Mg4AgGa5 in P4/mmm was studied in r²SCAN, where its calculated energy band gap equals 0.0 eV.